Calculated properties

At the optB88-vdW level, Pb8S3Se5 [Pm, no. 6] (-1.6% biaxial strain in the (001) plane) (remark: doubtful) shows a directionally averaged hole effective mass (harmonic mean) of 0.144 mₑ.

According to PBE, MoCoCu2 [Amm2, no. 38] (+1% uniaxial strain along [100]) has a mean atomic volume of 12.7 Å^3/atom.